First-principles data

- tetragonal AuZn2Pb (P4/mmm, #123): r²SCAN formation energy per atom 0.0 eV per atom
- cubic TiCu3 (Pm-3m, #221): MACE-MPA-0 (machine-learned potential) volume 13 Å3/atom
- Ru3Ga2B2 (Cmmm): r²SCAN density of states N(E) averaged over approximately E_F ± 0.2 eV 0.407 states/eV per atom
- cubic PdCu4Sn (F-43m, #216): r²SCAN volumetric mass density 9.710 g/cc, average nearest-neighbor distance ⟨d_NN⟩ 2.573 Å, unit-cell edge length a 6.896 Å, average of the 16 shortest interatomic distances from the Sn site 2.891 Å
- orthorhombic In2SnS4 (Cmcm, #63): HSE computed energy gap 0.7 eV
- orthorhombic TaTi2C (Cmmm, #65): PET-OMat-S (machine-learned potential) G_Hill 87.20 GPa, modulus of elasticity (Hill average) 220.2 GPa, Poisson's ratio (Voigt–Reuss–Hill average) 0.263, longitudinal acoustic velocity (polycrystalline average) 5.726 km/s, polycrystalline transverse sound velocity 3.248 km/s, Debye temperature (elastic) 440.9 K
- rhombohedral La4Ag2InGa (R-3m, #166): PET-OMat-S (machine-learned potential) frequency of the lowest Γ-point optical mode (negative values denote imaginary frequencies) 34.02 1/cm
- trigonal InPbGaF6 (P312, #149), on the lattice of InCdGaF6: HSE06+BSE binding energy of the first direct exciton 1.001 eV, energy of the first bright exciton 3.126 eV, strong-absorption onset (α = 10 μm⁻¹) 2.974 eV, reflectance R at λ = 589 nm 11.88 %, 589 nm refractive index 2.052
- GdSc2ZnN (P4/mmm): PBEsol+U+D3(BJ) K_0 108 GPa
- Ta2WSiC4 (P3m1), +0.75% biaxial strain in the (0001) plane: GGA-PBEsol density of states N(E) averaged over approximately E_F ± 0.2 eV 0.492 states/eV per atom, strain energy 1.130 meV/atom, ⟨σ_∥⟩ (tension positive) 2.251 GPa
- VCl3, sheet: r2SCAN+rVV10 largest on-site spin moment 1.857 μ_B
- orthorhombic La2Cu2AlGa5 (Amm2, #38): PET-OMat-S (machine-learned potential) volume 20 Å3/atom